Simulation summary

NbTiO4 in I-4m2; optB86b-vdW+U; density of states N(E) averaged over approximately E<sub>F</sub> ± 0.2 eV: 0.239 states/eV per atom; spin polarisation in the vicinity of the Fermi level: 69.91 %; largest local magnetic moment (spin contribution): 0.680 Bohr magnetons
CrZn3As2Cl2 in Cmm2; DFT-HSE06; largest local magnetic moment (spin contribution): 3.493 Bohr magnetons
Fe<sub>4</sub>Ni intermetallic in No. 12, (100) slab, 11.5 Å film; EAM (force field); surface formation energy: 1.93 J/m2
Ni<sub>3</sub>Sn<sub>2</sub>Bi<sub>2</sub> intermetallic in No. 12, (001) slab, 10.5 Å film; vdW-DF; density of states N(E) averaged over approximately E<sub>F</sub> ± 0.2 eV: 0.523 states/eV per atom
CuInAl intermetallic in No. 69, (110) slab, 8.8 Å film; DFT-PBEsol; surface formation energy: 0.97 J/m2
CuPt-ordered GaP<sub>0.5</sub>As<sub>0.5</sub>(11-20) surface, 7.8 Å film; PBE+D3(BJ); conduction band minimum below the vacuum level: 4.01 eV
Zr2TiN3 in P-3m1, (10-10) surface, 8.2 Å film; DFT-PBE; density of states N(E) averaged over approximately E<sub>F</sub> ± 0.2 eV: 0.540 states/eV per atom
orthorhombic AgAlO<sub>2</sub>(010) surface, 6.9 Å film; DFT-r2SCAN; average nearest-neighbor distance ⟨d<sub>NN</sub>⟩: 1.854 Å; film thickness measured between the outermost atomic centers: 5.882 Å; minimum interatomic distance: 1.690 Å
yttrium bismuth telluride YBiTe<sub>3</sub> in No. 160, sheet, 2 layers; DFT-PBE (remark: doubtful); E<sub>vac</sub> − E<sub>VBM</sub>: 5.80 eV
hafnium tin sulfide HfSnS<sub>4</sub> in No. 12, sheet, 1 layer; PBE+D3(BJ); E<sub>vac</sub> − E<sub>VBM</sub>: 6.53 eV
hafnium titanium sulfide Hf<sub>2</sub>TiS<sub>6</sub> in No. 2, vanadium substitutional on titanium, 1 in 4; HSE03; cell spin magnetic moment: 1 Bohr magnetons; largest local magnetic moment (spin contribution): 1.061 Bohr magnetons
ordered PtSe<sub>1.75</sub>Te<sub>0.25</sub> in No. 8; PBE+D3(BJ); average interlayer distance d: 9.710 Å
TiAu<sub>4</sub> intermetallic in No. 87, (001) slab, 4.0 Å film; DFT-PBE (remark: doubtful: it includes the strain energy of another functional's geometry); surface formation energy: 1.45 J/m2
tantalum tungsten carbide Ta<sub>5</sub>WC<sub>6</sub> in No. 65, (010) slab, 6.7 Å film; DFT-PBE; average nearest-neighbor distance ⟨d<sub>NN</sub>⟩: 2.160 Å; film thickness measured between the outermost atomic centers: 4.705 Å; minimum interatomic distance: 2.084 Å
indium gallium magnesium oxide InGaMgO<sub>4</sub> in No. 160, (11-20) slab, 6.8 Å film; DFT-PBE; calculated VBM–CBM gap: 1.66 eV
Mg3PAs in Pmm2, neutral Mg vacancy (site 1 of 3), 30-atom cell; DFT-r2SCAN; calculated largest E<sub>g</sub> near the Fermi energy: 1.382 eV; calculated HOMO-LUMO energy gap ΔE<sub>HL</sub>: 0.000 eV